* Pt$_{4}$CuGa [C2/m, monoclinic]: r²SCAN bandwidth of hyperbolic dispersion 0.00 eV, average imaginary part of the interband relative permittivity (800–2500 nm) 33
* LaYTi2O6 [Pmc21]: HSE06 calculated band gap 2.2 eV
* AgIn$_{6}$Bi$_{2}$ [P2$_{1}$/c, monoclinic]: r²SCAN+rVV10 g(E$_{F}$) 0.45 per eV per atom
* Sr3CaF8 [I4/mmm]: r²SCAN energy separation ΔE to the next valence band 0.00 eV
* LuNi2Be3 [P6/mmm]: r²SCAN n(Lu 5d) per atom summed over filled states 2.2, band center ε_5d − E$_{F}$ of occupied Lu states -2.70 eV, n(Lu 4f) per atom summed over filled states 14, band center ε_4f − E$_{F}$ of occupied Lu states -4.26 eV, n(Ni 3d) per atom summed over filled states 8.8, band center ε_3d − E$_{F}$ of occupied Ni states -2.28 eV
* NiRhBO5 [P-1]: HSE06 calculated energy gap for one spin direction 1.47 eV
* Sc$_{2}$Zr$_{3}$Zn$_{2}$ [R3m, rhombohedral]: r²SCAN g(E$_{F}$) 0.30 per eV per atom
* Hf$_{2}$Ni$_{5}$Ir [Pbam, orthorhombic]: r²SCAN formation energy from the elements -0.6 eV/atom
* AuU(PO$_{4}$)$_{2}$ [C2/m, monoclinic]: r²SCAN+U E above hull 39 meV/atom, crystal density 4.84 g/cm^3
* La$_{3}$IrAu$_{2}$ [C2/m, monoclinic]: r²SCAN unscreened plasma frequency 3.35 eV, root-mean-square Fermi velocity 4.83 ×10⁵ m/s, λ × ρ$_{0}$ 22.3 ×10⁻¹⁶ Ω m², minimum plasma energy ħω_p 3.28 eV, highest plasma frequency ω$_{p}$ in any direction 3.43 eV, resistivity × MFP along the best axis 20.6 ×10⁻¹⁶ Ω m²
* Zn$_{2}$NF [I-42d, tetragonal]: HSE06 calculated band gap 2.4 eV [lab value: Zn2NF (phase not stated): band gap = 2.8 eV]
* CsGaSiO$_{4}$ [P6$_{3}$, hexagonal]: r²SCAN E above hull 27 meV/atom, cohesion energy 5.33 eV/atom, crystal density 4.23 g/cm^3
* Ag$_{2}$ZnMnO$_{4}$ [P2/m, monoclinic]: r²SCAN+U bandgap pressure coefficient α$_{P}$ 3.8 meV/GPa, calculated change in band gap per unit volumetric strain -0.53 eV, calculated a$_{V}$ (lowest direct gap) -0.58 eV, d ln μ/d ln V of the magnetic moment μ 0.63, incompressibility K 140 GPa
* Cs$_{2}$KFe(CN)$_{6}$ [P2$_{1}$/c, monoclinic]: r²SCAN Pugh's ratio B/G 3.15, speed of sound (longitudinal) 3.12 km/s, transverse wave speed c$_{T}$ 1.47 km/s, Debye sound velocity v$_{D}$ 1.66 km/s, T$_{D}$ 177 K, lower limit of lattice thermal conductivity 0.43 W m-1 K-1
* TiNbSn$_{4}$ [I4/mcm, tetragonal]: r²SCAN real part ε$_{1}$ of the complex permittivity for 633 nm light 2.1, absorptive part ε$_{2}$ of the complex permittivity for 633 nm light 18
* PbEuI$_{4}$ [P2/m, monoclinic]: r²SCAN+rVV10 m$_{h}$* (∥ b) 10 m_e